Calculated properties

r2SCAN gives Li₂GeSeS₂ (Cmc2₁, no. 36) an average QTAIM atomic volume of Li of 3.8 Å³, an average QTAIM atomic volume of Ge of 14.2 Å³, an average QTAIM atomic volume of Se of 34.9 Å³ and an average QTAIM atomic volume of S of 36.3 Å³.
r2SCAN+rVV10 gives LiB₂N₂H₁₁ (P2₁/c, no. 14) an elastic shear modulus of 8.0 GPa, an elastic modulus of 20.5 GPa, a ν of 0.28, a crystal density of 0.94 g/cm3, a bulk modulus under hydrostatic loading of 14.6 GPa and a Ranganathan–Ostoja-Starzewski anisotropy index of 1.0.